Simulation summary

| Crystal | Space group | System | Functional | Shortest He-Ni distance [Å] | Shortest He-Al distance [Å] | Distance of He from the nearest ideal Ni site [Å] | Length of He's hop [Å] |
|---|---|---|---|---|---|---|---|
| nickel monoaluminide (NiAl) | Pm3̄m, No. 221 | He interstitial migration, rate-limiting transition state for 3D diffusion, He with 2 Ni and 3 Al neighbors | DFT (r2SCAN) | 1.70 | 1.90 | 1.30 | 1.20 |